Calculated properties

- diamond cubic silicon in Fd3̄m, (C_Si + Hᵢ) complex, charge -1, atom: Si with 3 Si at 2.29 to 2.30 Å, 2.0 Å from the defect: r²SCAN ΔSCF (remark: such values missed their lab check; one k-point can split like atoms by about 0.3 eV; the frozen core may make Si's shifts 10 to 20% too large) Si 2p binding energy shift with respect to the pristine bulk -1.44 eV, initial-state Si 2p binding-energy shift with respect to the pristine crystal -1.06 eV, final-state relaxation contribution to the Si 2p BE shift from the perfect-lattice value -0.38 eV
- initially bare AlN(101̄0), after replacing 3.2 N per nm² by 3 F each, in-plane supercell area: 0.93 nm2: RPBE//r²SCAN+rVV10 ΔE_vac vs. the unmodified surface (referenced to the potential deep in the slab) 3.47 eV
- amorphous Ga2O3, H atom (neighbours Ga at 1.57 Å (which has 3 O); nearest O at 2.44 and 2.56 Å) at an O vacancy holding one H (charge +1; as H on metal; the missing O was bonded to 4 Ga; nearest metals Ga at 1.8 Å, Ga at 2.1 Å, Ga at 2.2 Å, Ga at 2.3 Å and Ga at 3.4 Å): HSE06 on r²SCAN geometries (remark: such values missed their lab check, which had only other elements; a learned potential made the glass) ²H quadrupole coupling constant C_Q 0.080 MHz, η_Q 0.08
- the gas-phase reaction Al(CH3CH(CH3)O)I2 → Al(CH3)I2 + CH3CHO: r²SCAN+rVV10//PBE0-D3(BJ) (remark: the same calculation in ωB97M-V missed its lab check on main-group barriers; the saddle lies below the separated products) activation enthalpy at 298 K (one step) 128.2 kJ/mol
- the reaction CH3NCH* → CH3NC* + H* on Ru(0001): r²SCAN+rVV10//rev-vdW-DF2 (remark: the same calculation in rev-vdW-DF2 missed its lab check) E_a from the adsorbed reactant 0.71 eV
- low-density a-InGaZnO₄ containing one V_O, ρ = 5.53 g cm⁻³, independent structural model 3 with 168 atoms: DD-PBE0 (remark: a learned potential made the glass; not checked against measurements) depth of the thermodynamic transition level ε(+2/0) below the CBM, using the most stable site for each charge 0.38 eV
- intermediate in the aqueous cleavage of the Si-H bond of Si(GeH3)(OH)2-H (a cluster model of SiGe) by water, 3 further explicit waters, in pure water, associative path; at this point: adduct: ωB97M-V/SMD//B3LYP-D4 Si(central)–H(leaving) Wiberg index 0.82, central Si atomic charge (IAO) 1.37 e, IAO charge on the leaving H -0.23 e
- process HF + Si(OH)₃(OBF(OH)) → BF₂(OH) + Si(OH)₄ in the aqueous phase, undissociated solutes at 1 mol L⁻¹ in pure water, no explicit solvent molecules: ωB97M-V/SMD//B3LYP-D4 (remark: ωB97M-V favors borates' fluorination far too much, to judge by measurements; the continuum hydrates HF too weakly) change in Gibbs energy on reaction at 25 °C -17.8 kJ/mol, electronic energy of reaction -8.6 kJ/mol
- amorphous SiO₂ with 4.1 OH groups/nm², Si atom (in Cl3Si; bonded to 3 Cl, and to O of the surface) of the adsorbed product of the step O-H* + Si(nPr)Cl3 → O-SiCl3* + C3H8, at a coverage of 0.69/nm²: HSE06 ΔSCF on r²SCAN+rVV10 geometries (remark: not checked against measurements; one small patch, and a learned potential made the glass; the surface is metastable, as it has a lower form; the product may have lower forms) core-level Si 2p3/2 binding-energy shift (relative to Si bonded to C and 3 Cl in gaseous Si(nPr)Cl3) 0.69 eV
- dissociative electron attachment to gas-phase AlH₂(SiH₃) producing AlH₂⁻ and SiH₃: PBE0-D3(BJ)//ωB97X-D3(BJ) (remark: not checked against measurements) reaction threshold energy from thermochemistry at 0 K 1.87 eV
- single adatom of Cu on Mo(110) with one quarter of its top-layer sites taken by Ta: transition-state theory on PBEsol with r²SCAN+rVV10's prefactor (remark: not checked against measurements; the added element's arrangement is assumed) k_hop per path along the easiest direction (T = 25 °C) 220000 s⁻¹, k_hop per path along the easiest direction (T = 100 °C) 5.1e+06 s⁻¹, k_hop per path along the easiest direction (T = 250 °C) 1.9e+08 s⁻¹, k_hop per path along the easiest direction (T = 400 °C) 1.4e+09 s⁻¹
- amorphous Si₃N₄ with F and NH surface densities of 4.3 and 4.3 nm⁻², respectively, etch step (*N)2SiF2 + COF2(g) → (*N)SiF3 + *N(COF) (COF2 breaking the Si-N back bond; once the site has reacted with 1 HF), cleavage of the 1.72 Å bond of the Si initially coordinated by F at 1.58 and 1.58 Å and N at 1.72 and 1.74 Å, cell area 1.16 nm²: r²SCAN+rVV10 (remark: this method missed its lab check on barriers; its edge-sharing tetrahedra may be unusually reactive; one patch of a glass that a learned potential made; one site of one small amorphous model; the surface is metastable, as it has a lower form) reaction barrier measured from the adsorbed initial state 0.90 eV, energy of the transition state with respect to the infinitely separated reactants 0.43 eV, reverse activation energy 1.74 eV, overall energy barrier (largest rise from any state to a later one) 0.90 eV